r²SCAN+D3(BJ) predicts that SbGaTe3 in P21/m, #11 has a mean distance from the Sb site to its 5 nearest neighbours of 3.038 Å.